First-principles data

Calculations on Sb$_4$Te$_3$ in R-3m, rhombohedral with r²SCAN+rVV10 yield a theoretical density of 6.41 g/cm3, an energy relative to competing phases of 4 meV/atom, a cohesive energy of 2.76 eV/atom and an electronic density of states at the Fermi level N(E$_F$) of 0.04 per eV per atom.
With r2SCAN, we obtain for Mn$_2$Ir in I4$_1$/amd, tetragonal a theoretical density of 12.14 g/cm3, an energy relative to competing phases of -14 meV/atom, a cohesive energy of 4.94 eV/atom and an electronic density of states at the Fermi level N(E$_F$) of 0.57 per eV per atom.